When the reaction HiPr-amd* → iPr-amd* + H* on Al/Cu-terminated η2-CuAl(001) (axes b < c < a) (HiPr-amd: N,N'-diisopropylacetamidine, iPr-amd: N,N'-diisopropylacetamidinate) is calculated with harmonic transition-state theory on rev-vdW-DF2 (remark: this method missed its lab check on barriers; the barrier may be far too high, as the path may not begin at the reactant's lowest pose), the lg(k_fwd/s⁻¹) at 200 °C is 5.5, the lg(k_fwd/s⁻¹) at 300 °C is 7.1, the lg(k_fwd/s⁻¹) at 400 °C is 8.2, the log10 of the reverse reaction rate per site in s⁻¹ at unit coverages and 300 °C is 1.3 and the common logarithm of the reaction probability per molecule striking the surface from the gas at 300 °C is 0.0.
When the complex formed by a F-for-O substitution and a Hf-for-Y substitution (F_O–Hf_Y) in cubic yttrium(III) oxide (Ia-3) (global-minimum configuration found for each charge state) is calculated with HSE06 (remark: not checked against measurements), the (0/-1) defect level above the top of the valence band is 5.41 eV, the pressure derivative of the (0/-1) level position above the valence-band maximum is 35 meV/GPa and the ∂(E_CBM − ε(0/-1))/∂P is -6 meV/GPa.